Simulation summary

KAg2IrBr8 (space group P-1)
functional: r2SCAN+rVV10
number of 3p electrons per potassium atom in filled states: 6.0
DOS-weighted average of E − E_F over occupied K 3p states: -12.44 eV
number of 4d electrons per silver atom in filled states: 9.7
DOS-weighted average of E − E_F over occupied Ag 4d states: -3.24 eV
number of 5d electrons per iridium atom in filled states: 7.5
DOS-weighted average of E − E_F over occupied Ir 5d states: -2.50 eV